DFT results

r2SCAN run on near-interface C dangling bond with three Si neighbours in SiO₂ on the polar 4H-SiC surfaces, 0.8 Å into the 4H-SiC from interface 2, the C face, (000-1), of 4H-SiC against SiO2, total charge 0, reaction: C• + HF → C-F + H (remark: one path at one site in one model; not checked against measurements) finished: energy of the initial state with respect to the neutral dangling bond plus free HF = 0.07 eV, energy at the top of the minimum-energy path relative to the unreacted neutral dangling bond and isolated HF = 2.78 eV, ΔEFS vs. DB⁰ + HF(g) = 2.05 eV, reaction energy at infinite separation of reactants and products = 2.11 eV
HSE06 run on Si dangling bond with mixed back-bonding (two O, one Si) near SiO₂-covered Si(001), model 2, 0.9 Å into the amorphous SiO2 from interface 1, total charge 0, reaction: Si• + HF → Si-F + H (remark: one path at one site in one model; the released atom ends up bonded, not free; an end point may not be fully relaxed; the path dips below its start; not checked against measurements) finished: energy of the initial state with respect to the neutral dangling bond plus free HF = -0.15 eV